Computed values

Calculations on Be2Si8C9 (P3m1) with DFT-r2SCAN yield an enthalpy of formation of -0.22 eV/atom.
Calculations on BaMg2Ga2N4 (Cm) with DFT-HSE06 yield an enthalpy of formation of -0.66 eV/atom.